Computed values

According to r²SCAN, a normal Si-O bond in the near-interface region of the HfO2/Si(001) stack (0.1 Å into the Si from interface 2, the lower (001) face of Si against HfO2, total charge 0, reaction: Si-O + H2 → Si-H + H-O) (remark: one path at one site in one model; the products have a lower arrangement; not checked against measurements) has an energy of the final state relative to the neutral site alone and H2 in the gas of 1.88 eV.